Computed values

crystal; symmetry; theory; remark; result
TiIrSn; C2/m; DFT (r2SCAN); -; "density 10.35 g/cm³; cohesive energy 5.68 eV/atom; states at Fermi level 0.047 per eV per atom"
RbEuHf2O6; P-31m; DFT (r2SCAN); the magnetic order is undecided; "largest atomic moment 5.95 μB; magnetisation 0.36 T; lead of parallel spins over the best other order 0.0 meV per magnetic atom"
monoclinic FeCs3F5; C2/c, monoclinic; r²SCAN+U; -; net moment 0.00 μB per atom
cubic CaNaSb; F-43m, cubic; hybrid DFT (HSE06); -; calculated least direct gap 2.53 eV